DFT results

HSE06 + one-dimensional multiphonon theory predicts that substitutional Rh on the Ga site (RhGa) in CuAu-I ordered In0.5Ga0.5As (space group P-4m2) (total magnetization (μB): 1 for q = +1, 2 for q = 0) (remark: the spin is unsure; other routes probably dominate; depends on where the coupling is taken; such values missed their lab check badly, and real capture can be far faster) has a direct multiphonon electron capture cross-section at 300 K, charge state +1 of 8e-22 cm², a direct multiphonon electron capture cross-section at 150 K, charge state +1 of 1.4e-22 cm², a direct multiphonon electron capture cross-section at 450 K, charge state +1 of 1.5e-21 cm², a direct multiphonon electron capture coefficient at 300 K for the defect in charge state +1 of 4.8e-14 cm³/s and a local Arrhenius activation energy of the electron-capture cross-section σ_n at about 300 K, trap charge +1 before capture of 0.05 eV. r2SCAN gives strontium fluoride (space group Fm-3m) (CaF2-type, under uniaxial tensile stress along [110]) an elastic modulus E in the small-strain limit of 89 GPa. HSE06 on r²SCAN geometries gives an O atom (bonded to 3 In; 2.93 Å from the defect) at an O vacancy with one H 3.9 Å away (charge +1; as H on metal; the missing O was bonded to 1 In and 3 Zn; the metals nearest to the vacant site are Zn at 2.0 Å, Zn at 2.1 Å, Zn at 2.4 Å, In at 2.5 Å and In at 3.0 Å) in amorphous In-Ga-Zn oxide (In:Ga:Zn = 3:1:1) (remark: such values missed their lab check; a learned potential made the glass) a C_Q(¹⁷O) of 5.05 MHz. r²SCAN+rVV10 gives the band of the skeletal bend at C bonded to two C and O (mixed with the skeletal bend at CH bonded to two C and Ru; rock of CH3 bonded to C; the highest in wavenumber of 4 such; one mode per cell) at the reacting site after the step Cu(acac)2 → Cu(acac)* + acac* on clean (0001) surface of ruthenium (1.0 nm² surface cell) (remark: not checked against measurements; the product may have lower forms) an absolute IR intensity A per cell (E-field perpendicular to the surface) of 16 km/mol. HSE06 predicts that substitutional Al on the Zr site paired with substitutional Cl on the O site (AlZr–ClO) in monoclinic zirconia (space group P2_1/c) (charge -1, spin 1/2, on the O site with 3 Zr at a mean 2.09 Å, about C1 symmetry, nucleus: Zr with 7 O at 2.03 to 2.33 Å, 3.96 Å from the atom with the most spin) (remark: hardly checked against measurements for such a metal; much of the isotropic part may be the PAW potential's error; the isotropic part is numerically unsure by about 3 MHz; the orbital term is left out, and may be large; the isotropic part lacks core polarization) has a smallest-magnitude principal value of the ⁹¹Zr hyperfine tensor of 4.34 MHz, a zirconium-91 principal hyperfine coupling (intermediate in magnitude) of 4.90 MHz and a ⁹¹Zr hyperfine interaction tensor eigenvalue of greatest magnitude of 6.96 MHz. TASK on r²SCAN+rVV10 geometries predicts that a shorted capacitor of polar (Pca21) ZrO2 (001) between Ta(110) electrodes (8 cation planes thick, bcc Ta strained to fit the film, abrupt single-domain model, polarization counted from cubic fluorite) (remark: not checked against measurements) has an out-of-plane E-field in the film (negative if depolarizing) of 3.0 MV/cm. r²SCAN on HSE06 geometries predicts that Rh at an interstitial site (Rh_i) in gallium nitride (defect charge +1, total spin 1, approximate point group C3v) has a net spin magnetization summed over all Ga sites of 0.09 electrons, a net spin magnetization summed over all N sites of 0.56 electrons and a net spin magnetization summed over all Rh sites of 1.35 electrons. PBE0-D3(BJ)//ωB97X-D3(BJ) predicts that the gas-phase dissociative electron attachment e⁻ + BH(iPr)2 → B(iPr)2⁻ + H (remark: not checked against measurements) has a 0 K thermochemical threshold energy of 4.14 eV. HSE06 on r²SCAN geometries predicts that a Ga atom (bonded to 4 O at 1.80 to 1.90 Å) (the 5th highest in coupling of 5 such) in amorphous indium gallium oxide with an atomic In:Ga ratio of 1:2 (pristine, quenched model 6) (remark: such values missed their lab check; a learned potential made the glass) has a NQCC C_Q for Ga-71 of -21.4 MHz. r²SCAN+rVV10 gives the reaction O-H* + Sn(iPr)(NMe2)3 → O-Sn(iPr)(NMe2)2* + HNMe2 (first ligand exchange) on hydroxylated rutile SnO2(110), with 4.7 terminal OH and 4.7 bridging OH per nm² (1.29 nm² cell) (remark: this method missed its lab check on barriers; a barrierless path may exist; a lower path may exist; other bonds change too; sensitive to the slab's thickness) an E_b,rev referenced to the adsorbed products of 0.61 eV and an overall reaction barrier, maximum energy rise from any state to a subsequent state, including product desorption of 0.61 eV. HSE06 gives Mg on In's site in bixbyite In2O3 (space group Ia-3) (on the In site with 6 O neighbours at a mean 2.19 Å, net spin 1 μB at charge 0 and 0 μB at charge -1, in a metastable form at charge -1) (remark: the same atoms are lower as another defect; such values missed their lab check) a 1D effective phonon energy ħΩ, charge 0, 0/-1 CCD of 30 meV, a Franck–Condon relaxation energy in charge state -1 after a vertical transition from charge state 0 of 1.42 eV, a Huang–Rhys factor on the q = -1 potential energy surface, starting from the q = 0 structure of 33 and a 1D effective phonon energy ħΩ, charge -1, 0/-1 CCD of 41 meV. LAK on r²SCAN geometries predicts that an O atom (bonded to 2 Ga and 1 Zn; to 1 In, 2 Ga and 1 Zn without the defect; 3.15 Å from the defect) at an O vacancy holding one H (charge -1; as H on metal; the missing O was bonded to 2 In and 2 Ga; nearest metals Ga at 1.6 Å, In at 2.1 Å, Ga at 2.2 Å, In at 2.8 Å and Zn at 3.4 Å) in amorphous indium gallium zinc oxide with an atomic ratio of In:Ga:Zn = 3:2:1 (remark: such values missed their lab check; a learned potential made the glass; it may ionize in a larger cell; metals trap two of the electrons, and in HSE06 such forms are almost never as stable as charge +1; the sign means little, as η is near 1) has a C_Q(¹⁷O) of 3.47 MHz. RPBE predicts that Zn at the Σ = 9 (114)[1-10] symmetric tilt grain boundary in fcc Rh (number of solute atoms per unit GB area = 0.82 nm⁻²) (remark: the same calculation in r2SCAN missed its lab check) has a minimum segregation energy over all sites, relative to the most stable bulk Rh site (negative if bound) of -0.29 eV. RPBE//r²SCAN+rVV10 predicts that the removal of one surface atom as Ir(g) on clean Ir(100) surface after uptake of 3.4 Br atoms/nm² (1.18 nm² supercell) (remark: not checked against measurements; an upper bound) has an E_rem, lowest value among the sites found, any ligands sourced from the surface of 6.49 eV. ωB97X-D3(BJ) predicts that the gas-phase insertion RuCl4 + SiH2 → Ru(SiH2Cl)Cl3 (remark: a ground state's spin is unsure) has a Ru–Cl interatomic distance for the bond that reacts in the first reactant of 2.16 Å, a first-reactant Mayer bond order for the Ru–Cl bond that undergoes reaction of 1.10 and a q(Ru) (Hirshfeld, reactant 1) of 0.51 e. r²SCAN ΔSCF on HSE06 geometries predicts that an Al atom (bonded to 3 O at 1.68 to 1.79 Å and 1 H at 1.69 Å; bonded to the added H; 1.2 Å into the amorphous Al2O3 from the interface) at an O vacancy with added H (charge +1; 1.1 Å into the amorphous Al2O3 from the interface) in a stack of amorphous Al2O3 on amorphous SiO2 (remark: atoms' shifts narrowly missed their lab check; one small model of the interface; the frozen core made Al's shifts 12% off in test molecules) has a ΔE_B(Al 2p) relative to the same atom in the defect-free system of 0.59 eV. r2SCAN predicts that P trapped at a vacancy of W in WC (space group P-6m2) (remark: not checked against measurements; the small cell strains the interstitial, raising its energy) has a log10 of the vacancy concentration per host atom required to trap 50% of the P at 100 °C of -91.9, a log10 of the vacancy concentration per host atom required to trap 50% of the P at 400 °C of -51.3 and a log10 of the vacancy concentration per host atom required to trap 50% of the P at 800 °C of -32.4. r²SCAN on HSE06 geometries predicts that substitutional Mg on the Ga site paired with substitutional O on the P site (MgGa–OP) in gallium phosphide (charge -1, spin 1/2, about Cs symmetry, nucleus: P with 4 Ga at 2.35 to 2.37 Å, 2.36 Å from the atom with the most spin, mean of 2 alike) has a local spin population from Voronoi analysis of 0.066 electrons. RPBE on r²SCAN geometries gives a single interstitial V atom in a-TaB2 (relaxed from the largest voids, site-averaged) (remark: not checked against measurements; a learned potential made the glass) an insertion energy relative to bulk V of -0.69 eV. PBEsol on HSE06 geometries predicts that substitutional Cr on the B site (CrB) in zinc-blende boron nitride (charge 0, spin 3/2, about C2v symmetry, nucleus: B with 4 N at 1.53 to 1.58 Å, 2.66 Å from the atom with the most spin, mean of 4 alike) has an isotropic hyperfine parameter a for ¹¹B of 6.54 MHz, an A_dip(¹¹B) (A∥ = A_iso + 2A_dip) of 1.23 MHz and a local spin population from Voronoi analysis of 0.022 electrons. RPBE on rescaled rev-vdW-DF2 geometries gives In in place of one N atom 0.8 Å below the N-terminated ε-TaN(10-11) surface (In relaxes off the site) (remark: the same calculation in rev-vdW-DF2 missed its lab check on pure metals) a substitutional energy of In in place of N, referenced to gaseous InH3 minus 3/2 H2, with N returned to gaseous NH3 minus 3/2 H2 of -0.60 eV. transition-state theory on rev-vdW-DF2//r²SCAN+rVV10 predicts that the reaction H2O(g) → OH* + H* (dissociative adsorption; OH goes to the Ge adatom and H to the Ge rest atom) at an adatom and the nearest rest atom (bare Ge and bare Ge) on clean Ge(111)-(2×2) with adatoms (1.66 nm² supercell) (remark: r2SCAN+rVV10 missed its lab check on barriers) has a log10(rate/s⁻¹) per free site from the gas at 1 Torr, 300 °C of -0.9, a log10(rate/s⁻¹) per free site from the gas at 1 Torr, 400 °C of -0.4, a log10(rate/s⁻¹) per free site from the gas at 1 Torr, 500 °C of 0.0, a base-10 logarithm of the rate constant (s⁻¹) at 300 °C, with the adsorbed state as the initial state of 6.4 and a base-10 logarithm of the rate constant (s⁻¹) at 400 °C, with the adsorbed state as the initial state of 7.1. r²SCAN with HSE06 band edges gives As at an interstitial site (As_i) in ordered ZnSe0.25S0.75 (space group P-43m) (ordered phase of the alloy, optimal growth conditions for incorporation, As chemical potential 0 eV relative to its elemental reference) (remark: a lower state may be missing; the guest may have taken a host atom's site; an unsure finite-size correction; not checked against measurements) a formation energy E_f of the defect with charge +3 for a Fermi level at the top of the valence band of 1.27 eV. r²SCAN with HSE06 band edges predicts that substitutional Au on the Si site (AuSi) in silicon carbodiimide nitride (space group Aea2) (chemical potentials referenced to the elemental phases) (remark: not converged with the cell's size; not checked against measurements) has a formation energy for E_F in the middle of the band gap of 8.11 eV and a most stable charge state with the Fermi level at midgap of -2 e. r²SCAN+rVV10 gives the reaction O-H* + O-GaCl2* → (O)2GaCl* + HCl (later ligand exchange; following O-H* + GaCl3 → O-GaCl2* + HCl; the grafted Ga is bonded to one O and two OH of the surface) on (010)-oriented β-Ga2O3 with a hydroxylated surface, 5.8 terminal and 5.8 bridge-bonded OH per nm² (1.37 nm² supercell) (remark: the saddle may be that of another motion) a ΔE_ZPE of activation of -0.11 eV. HSE06 predicts that Rh at an interstitial site (Rh_i) in m-hafnium oxide (global-minimum configuration found for each charge state) (remark: not checked against measurements) has a defect relaxation volume in charge state +1 at E_F = E_VBM of 9.6 Å^3, an Ω_rel for q = +1 with E_F at the conduction-band minimum of 9.6 Å^3, a sensitivity of the defect formation energy to biaxial tensile strain in the (001) plane, charge state +1, electron chemical potential at the VBM of -217 meV/% and a slope of defect formation energy vs. tensile strain, uniaxial stress along [100], charge +1, Fermi level at the valence band edge of -121 meV/%. r²SCAN ΔSCF on r²SCAN+rVV10 geometries predicts that an N atom (in C6H18N3Zr; bonded to 2 C and Zr) of the adsorbed product of the step O-H* + Zr(NMe2)4 → O-Zr(NMe2)3* + HNMe2 on hydroxylated (001) face of anatase-phase TiO2 bearing 4.7 terminal OH groups per square nanometer (0.78 nm⁻² coverage) (remark: its lab check passed, but had no case like this; the real surface's full reconstruction is left out; the product may have lower forms) has a N 1s core ionization energy (relative to the vacuum level of the surface with no adsorbate, calibrated using one experimental peak) of 403.01 eV. r²SCAN+rVV10 predicts that rutile TiO2 with 2 Al_Ti and 1 V_O per 8-f.u. cell (most stable configuration found, (101)-oriented film at 50% of the strain needed to lattice-match MoO2, P1 symmetry, axes of the ideal rutile cell) (remark: not checked against measurements; the film keeps a shear from its dopants' order) has a unit-cell edge length a of 4.563 Å, a unit-cell edge length b of 4.692 Å and a unit cell parameter c of 2.933 Å. transition-state theory on r²SCAN+rVV10 predicts that the reaction Ge-Ge + H2S → Ge-SH + H-Ge of one molecule with one Ge-Ge bond in amorphous GeSe (at one 2.6 Å bond picked for a low transition state, with the attacked Ge bonded to 2 Se and 1 Ge, and the leaving Ge to 2 Se and 2 Ge at angles of 103°, 110° and 127° to the bond) (remark: not checked against measurements; a learned potential made the glass; other bonds change too; may be several orders of magnitude too high; includes a lasting rearrangement of the glass; no tunnelling or back reaction) has a log10 of the rate in s⁻¹, normalized per bond, at the equilibrium gas loading for 1 bar and 25 °C of -9.7. HSE06 predicts that Y at a substitutional site (YC) in diamond (carbon) (total magnetization (μB): 1 for q = +2, 0 for q = +1) (remark: may be a broken-symmetry spin state; the spin is unsure; the carrier changes its orbital on the way; from an extrapolated curve; such barriers missed their lab check, and real ones can be far lower) has a hole capture barrier E_b (classical, CCD, initial charge state q = +1) of 0.02 eV. r²SCAN on PBEsol geometries predicts that randomly placed C atoms on Mo sites in Mo3Si (space group Pm-3n) (6.2 per 100 lattice sites, or 8% of the Mo sites) (remark: many defects may have changed form on relaxing) has an electronic density of states at the Fermi energy, N(E_F) of 0.49 states/(eV atom). r2SCAN predicts that three-coordinated Si defect (2 × Si, 1 × O neighbors) near the interface of Si(001) with Al2O3 (0.6 Å into the Si from interface 2, the lower (001) face of Si against Al2O3, total charge 0, reaction: Si• + HF → Si-F + H) (remark: one path at one site in one model; the released atom ends up bonded, not free; an end point may not be fully relaxed; more than one step, with one saddle converged; not checked against measurements) has an energy of the transition state relative to the final state of 1.87 eV.